compound, space group, system, method, result
SnSTe, -, 2D sheet, DFT-r2SCAN, mean distance to the nearest neighbour 2.732 Å; height between the outermost atoms 3.221 Å; lattice constant a 3.897 Å; mean distance from the Sn site to its 3 nearest neighbours 2.651 Å
InGa₂N₃, I-4m2, "(001)-plane biaxial strain: +2%, cell clamped out of plane", DFT-PBEsol, mean distance to the nearest neighbour 2.018 Å; shortest distance from N to its first shell of neighbours 1.988 Å; longest distance from N to its first shell of neighbours 2.158 Å